compound	space group	case	method	remark	defect formation enthalpy ΔHf [eV]
trigonal Y6PdBi2	P31m	neutral Bi vacancy, 27-atom supercell, elemental reference states	r²SCAN+rVV10+SOC	doubtful: it includes the strain energy of another functional's geometry	3.70
tetragonal Y2Au3Al4Sn	P-4m2	neutral Al-on-Y antisite defect, 40-atom supercell, elemental reference states	LDA	doubtful: it includes the strain energy of another functional's geometry	3.53
tetragonal Ga2Al5Sb7	I-4m2	neutral Sb vacancy (site 4 of 4), 28-atom supercell, elemental reference states	HSE06	doubtful: it includes the strain energy of another functional's geometry	3.62
rhombohedral BaTi4S8	R-3m	neutral Ti vacancy (site 1 of 2), 26-atom supercell, elemental reference states	PBEsol	-	5.61
Ru2Cu3Al10	P-1	neutral Al-on-Cu antisite (site 2 of 2), 30-atom cell, from the pure elements	r²SCAN	-	0.82
monoclinic Ge2Si3C2	Cm	neutral C vacancy (site 2 of 4), 42-atom supercell, elemental reference states	PBEsol	-	-1.07
beta-CsBiS2	-	neutral Cs vacancy, 32-atom supercell, elemental reference states	r²SCAN	-	3.91
tetragonal La2SnGe2	P4/mbm	neutral Sn vacancy, 30-atom supercell, elemental reference states	PBEsol	-	1.41
orthorhombic LiFePO4 (lithium iron phosphate)	Cmcm	neutral Fe vacancy, 28-atom supercell, elemental reference states	vdW-DF-C09	doubtful: it includes the strain energy of another functional's geometry	0.89
trigonal W2MoS5Te	P3m1	neutral S vacancy (site 3 of 5), 36-atom supercell, elemental reference states	HSE06+D3(BJ)	doubtful: it includes the strain energy of another functional's geometry	4.28
orthorhombic ordered In0.5Al0.5As	Amm2	neutral Al-on-As antisite defect (next to 1 Al, 1 As and 2 In), 48-atom supercell, elemental reference states	PBEsol	-	0.02
tetragonal Ca2Pt4GaSi3	P-4m2	neutral Si vacancy (4-fold site), 40-atom supercell, elemental reference states	PET-OMAD-S (machine-learned potential)	-	1.74
trigonal ZrCo3Ni3Ge6	P31m	neutral Ni vacancy, 39-atom supercell, elemental reference states	r²SCAN+rVV10	-	0.88
Mg2V2O7	C2/m	neutral O vacancy (2-fold site), 33-atom cell, from the pure elements	HSE06	-	2.24
monoclinic La6Bi3SbTe2	C2/m	neutral Te vacancy, 36-atom supercell, elemental reference states	r²SCAN+D3(BJ)	doubtful: it includes the strain energy of another functional's geometry	4.89
orthorhombic Na2Pd3O4	Immm	neutral O vacancy, 36-atom supercell, elemental reference states	MACE-MPA-0+D3(BJ) (machine-learned potential)	-	3.20